Computed values

SnAl5 (#12) was studied in optB88-vdW (remark: doubtful: it includes the strain energy of another functional's geometry), where its formation energy equals 0.1 eV per atom. An atomically thin sheet of Al4TeSe2S was studied in PBE+D3(BJ) (remark: doubtful), where its electron affinity equals 3.8 eV. Sr2HfZrO6 (P4/mmm) was studied in MACE-MPA-0 (machine-learned potential), where its volume equals 14 Å³ per atom. Within optB86b-vdW, In4PN3 (P-43m) is found to have a formation energy of 0.1 eV per atom.